When a Zn atom (with a share of the trapped electrons; neighbours O at 1.98, 2.03 and 2.04 Å; nearest metal Zn at 2.35 Å; 2.24 Å from the defect) at interstitial H (charge -1; as a hydroxyl; nearest metals Zn at 2.2 Å, In at 2.5 Å, Zn at 2.5 Å, Zn at 2.6 Å and Zn at 2.7 Å) in amorphous In-Zn oxide (In:Zn = 1:2) is calculated with r2SCAN meta-GGA (remark: not checked against measurements; a learned potential made the glass; it may ionize in a larger cell; metals trap two of the electrons, and in HSE06 such forms are almost never as stable as charge +1; includes a lasting rearrangement of the glass; without the cell's charged background, about 0.2 eV higher per unit of positive charge; with the core hole its sign may differ), the initial-state Zn 1s core-level shift (CLS) from the mean Zn binding energy in the defect-free film is 0.41 eV and the Zn 1s binding energy shift in the initial-state approximation, relative to the same atom without the defect is 0.66 eV. We ran transition-state theory on r2SCAN+rVV10 on the reaction N2H4 → NHNH2* + H* (dissociative adsorption) on Pt(111) clean surface (1.07 nm² cell) (remark: this method missed its lab check on barriers; its electronic state is in doubt) and found that its log10 of the rate constant in s⁻¹ from the adsorbed state at 100 °C is 2.8, its log10 of the rate constant in s⁻¹ from the adsorbed state at 200 °C is 4.7, its log10 of the rate constant in s⁻¹ from the adsorbed state at 300 °C is 5.9 and its log10 of the rate constant in s⁻¹ from the adsorbed state at 400 °C is 6.8. We ran DFT-LDA on wurtzite-type AlN with strontium substituted on 12.5% and germanium on 12.5% of the cation sites (stress-free, one quasi-random Al36Sr6Ge6N48 cell, uniform polarization reversal through the layered hexagonal structure) (remark: not checked against measurements) and found that its energy barrier to polarisation reversal, ΔE_b is 293.1 meV per formula unit, its end-point energy difference of the switching path (final minus initial) at fixed dopant arrangement is -12.0 meV per formula unit and its half of the polarisation reversal 2P_s along the c-axis is 128.2 μC cm⁻². We ran r2SCAN on r2SCAN+rVV10 geometries on an F atom (bonded to Si of the surface; one of 3 alike) of reacted NF3 (split into N (on N) and 3 × F (on Si)) on clean (0001) surface of β-Si3N4 (coverage 0.67 per nm²) (remark: the surface is metastable, as it has a lower form; other products may be lower) and found that its Bader effective charge of fluorine in the ground state is -0.84 e, its atoms-in-molecules (AIM) charge on F with the core vacancy present and its charge counted is -0.02 e, its extra electrons in the adsorbate's Bader volumes with the core hole relative to the ground state (overestimate of charge transfer) is 0.19 and its range of initial-state F 1s core-level shifts among like atoms (max − min) is 0.24 eV. When the reaction HfH(cyclo[CCHCHCHCH])CpCl* → HfHCpCl* + cyclo[CCHCHCHCH]* on Hf/N-terminated HfN(100) is calculated with r2SCAN+rVV10//rev-vdW-DF2 (remark: this method puts whole depositions too far uphill), the ΔE_rxn (species adsorbed separately) is 0.55 eV. When an ordered monolayer of the thiol C10H5F17S (R-SH → RS* + ½ H2, R = 1H,1H,2H,2H-perfluorodecyl) on bare ZrN(100) (2.73 molecules per nm², 2 per cell) is calculated with optB88-vdW on rev-vdW-DF2 geometries (remark: this kind of calculation missed its lab check; such changes were mostly too negative; noisy by about 0.05 eV), the overlayer-induced change in work function ΔW is 1.05 eV. We ran LAK on r2SCAN geometries on an O atom (bonded to 1 In, 2 Ga and 1 Zn at 1.87 to 2.25 Å) in amorphous In-Ga-Zn oxide (In:Ga:Zn = 1:1:4) (defect-free, quenched sample 6) (remark: such values missed their lab check; a learned potential made the glass) and found that its ¹⁷O quadrupole coupling constant (C_Q) is 1.88 MHz. When Bi substituting for P at the P core of a 90° Shockley partial in cubic InP (F-43m) (Burgers vector 1/6⟨112⟩, line along ⟨110⟩, glide plane (111), core structure: glide set, with the double-period reconstruction, one defect per 16.7 Å of line) is calculated with r2SCAN meta-GGA, the distance between Bi and its closest neighboring atom at the core, charge 0 is 2.64 Å, the q_Löwdin(Bi) at the dislocation core, defect charge q = 0 is 0.18 e, the distance from the dislocation core center to the most stable site, q = 0 is 0.6 Å and the Voronoi excess volume, before segregation, of its most favourable core site at charge 0 is -4.6 %. When MgZnO2 (Pmc2₁) containing 6.6×10²⁰ cm⁻³ Ce dopants on Mg sites (Ce occupancy of 3.12% of the Mg sites) (ordered alloy, periodic array of neutral dopants, at the undoped r2SCAN lattice, no spin-orbit coupling) is calculated with LAK on r2SCAN geometries (remark: not checked against measurements; one dopant per cell can't show mixed charge states), the number of delocalised electrons contributed per dopant is 1. When the recoil ejection of H from the surface of Si(100)-(2×1):NH2,H (one NH2 and one H per dimer, same-side NH2 ordering along the row) (kick along the outward normal to the H atom, which has 1 H-Si bond to the surface and lies 0.89 Å below the highest atom, 1.18 nm² cell at 0 K, one trajectory after a recoil of 3.684 eV) is calculated with r2SCAN molecular dynamics, the hydrogen height increase Δh at 2.14 fs is 0.53 Å, the hydrogen height increase Δh at 4.89 fs is 1.06 Å, the hydrogen height increase Δh at 8.94 fs is 1.57 Å and the hydrogen height increase Δh at 14.64 fs is 2.07 Å. When a neutral S atom on Si's site in Cl-passivated Si(110) (1.25 nm² cell) is calculated with r2SCAN+rVV10 (remark: includes a rearrangement of the surface; includes the strain of a crowded layer), the average S–host bond length for S in the sixth atomic layer is 2.46 Å. When NH2NH on the (211) surface of rhodium precovered with 2.8 CH2CHCH2 species per nm² (1.07 nm² cell) is calculated with rev-vdW-DF2 (remark: this method missed its lab check on clean surfaces; the layer rearranges into a higher form than its reference, and a lower one may exist), the E_form using NH3 gas and H2 gas as references is 0.83 eV and the change in adsorption energy relative to the clean surface (positive = weaker binding) is 0.53 eV.